Computed values

At the r²SCAN level, Zr3Y5N8 in R-3m, No. 166 shows a modulus of rigidity (G) of 148 GPa and an E-modulus of 358 GPa.
According to r²SCAN, HfCaSi2O7 in C2, No. 5 has a modulus of rigidity (G) of 69 GPa and an E-modulus of 180 GPa.
According to r²SCAN, Mg2ScO3 in Immm has a modulus of rigidity (G) of 118 GPa and an E-modulus of 285 GPa.
According to r2SCAN+rVV10, Ge8Te7Se in R3m, No. 160 has a modulus of rigidity (G) of 28 GPa and an E-modulus of 66 GPa.
At the r²SCAN level, Ir5Rh7 in Cmmm, No. 65 shows a modulus of rigidity (G) of 192 GPa and an E-modulus of 480 GPa.
At the r²SCAN level, WSi in P2_13, No. 198 shows a modulus of rigidity (G) of 141 GPa and an E-modulus of 356 GPa.
According to r²SCAN, Ru2TiHf in P4/mmm, No. 123 has a modulus of rigidity (G) of 109 GPa and an E-modulus of 280 GPa.
At the r²SCAN level, HfCuSi2 in P4/nmm shows a modulus of rigidity (G) of 94 GPa and an E-modulus of 231 GPa.
At the r²SCAN level, Be2ZnSe3 in Cc, No. 9 shows a modulus of rigidity (G) of 46 GPa and an E-modulus of 114 GPa.
According to r²SCAN, ZrScN2 in R-3m, No. 166 has a modulus of rigidity (G) of 174 GPa and an E-modulus of 419 GPa.
According to r²SCAN, NbO (niobium(II) oxide) in Pm-3m, No. 221 has a modulus of rigidity (G) of 159 GPa and an E-modulus of 395 GPa.
According to r²SCAN, La2SiO5 in P21/c has a modulus of rigidity (G) of 45 GPa and an E-modulus of 117 GPa.